First-principles data

Crystal  System  Method  Remark  Eb relative to 2 free H atoms (positive if bound), at fixed charge q = +2 [eV]  Eb relative to 2 free H atoms (positive if bound), at fixed charge q = +1 [eV]
an O vacancy with added 2 H near the interface of Si4O5N2 on Si(001)  4.7 Å into the amorphous Si4O5N2 from interface 1  HSE06  one site in one model; the defect moves or rebonds away from this site; its rebonding leaves an atom further out short of a bond; the passivant doesn't stay bonded at the defect; not checked against measurements  3.50  3.03